First-principles data

We ran r2SCAN+rVV10 on tetragonal YIn2Bi (space group P4/mmm) and found that its optical absorption per unit volume of a small spherical particle in water between 400 and 700 nm is 13 μm²/μm³ and its optical absorption per unit volume of a small spherical particle in water between 700 and 1350 nm is 3.2 μm²/μm³.

We ran r2SCAN meta-GGA on monoclinic Ca2Ag3Ga (space group Cm) and found that its optical absorption per unit volume of a small spherical particle in water between 400 and 700 nm is 27 μm²/μm³ and its optical absorption per unit volume of a small spherical particle in water between 700 and 1350 nm is 5.3 μm²/μm³.